Computed values

r2SCAN+rVV10 with HSE06 band edges predicts that P63/mmc Zr(0001) on F-43m BeTe(110) (remark: this method failed a lab check: a barrier's change between two metals on one substrate) has an n-type SBH of 0.97 eV and a p-type SBH of 1.42 eV.

r2SCAN+rVV10 with HSE06 band edges predicts that P63/mmc Ti(10-10) on R-3c Ba3W2O9(11-20) (remark: this method failed a lab check: a barrier's change between two metals on one substrate) has an n-type SBH of 0.74 eV and a p-type SBH of 4.18 eV.

r2SCAN+rVV10 with HSE06 band edges predicts that Zr$_{5}$Te$_{4}$(110) on SrSe(100) (remark: this method failed a lab check: a barrier's change between two metals on one substrate) has an n-type SBH of 1.01 eV and a p-type SBH of 1.92 eV.

r2SCAN with HSE06 band edges gives the interface between Pd$_{3}$Sn and 4H-SiC(0001) (remark: this method failed its lab check) an n-type SBH of 1.51 eV and a p-type SBH of 1.62 eV.

r2SCAN+rVV10 with HSE06 band edges gives NiSi$_{2}$(110) on Gd$_{2}$O$_{3}$(110) (remark: this method failed a lab check: a barrier's change between two metals on one substrate; 4f levels left out) an n-type SBH of 1.61 eV and a p-type SBH of 3.78 eV.

r2SCAN+rVV10 with HSE06 band edges gives MnPd(101) on Mg$_{2}$V$_{2}$O$_{7}$(001) (remark: this method failed a lab check: a barrier's change between two metals on one substrate) an n-type SBH of 0.47 eV and a p-type SBH of 3.76 eV.

r2SCAN+rVV10 with HSE06 band edges gives monolayer GaSe on IrO2(110) (remark: this method failed a lab check: a barrier's change between two contacts, against spectra) an n-type SBH of 2.317 eV and a p-type SBH of 0.671 eV.

r2SCAN+rVV10 with HSE06 band edges predicts that Cu(100) on RbGeI$_{3}$(100) (remark: this method failed a lab check: a barrier's change between two metals on one substrate) has an n-type SBH of 0.34 eV and a p-type SBH of 0.02 eV.